Computed values

amorphous In-Ga-Zn oxide (In:Ga:Zn = 1:3:6), O atom (neighbours Ga at 1.82 Å (which has 4 O), Zn at 1.91 Å (4 O), Zn at 1.97 Å (4 O)), defect-free, quenched sample 6, 1 eV broadening, energy scale calibrated to ZnO's measured peak by LAK with a full core hole on r2SCAN geometries (remark: not checked against measurements; a learned potential made the glass) → absolute height of the 1st of 2 peaks in the oxygen K-edge absorption spectrum 1.04 Mb, cross section at the 2nd of 2 maxima in the O K-edge NEXAFS 0.40 Mb
amorphous In-Zn-O with In:Zn = 5:1, O atom (of a hydroxyl; neighbours Zn at 2.04 Å (which has 4 O), In at 2.25 Å (6 O), In at 2.37 Å (6 O); H at 0.969 Å; 0.97 Å from the defect) at interstitial H (charge +1; as a hydroxyl; nearest metals Zn at 2.3 Å, Zn at 2.3 Å, In at 2.5 Å, In at 2.6 Å and In at 2.7 Å), convolved with a 1 eV broadening function, energies calibrated on the observed peak of ZnO by LAK with a full core hole on r2SCAN geometries (remark: not checked against measurements; a learned potential made the glass) → absolute height of the 1st of 2 peaks in the oxygen K-edge absorption spectrum 1.73 Mb, cross section at the 2nd of 2 maxima in the O K-edge NEXAFS 1.03 Mb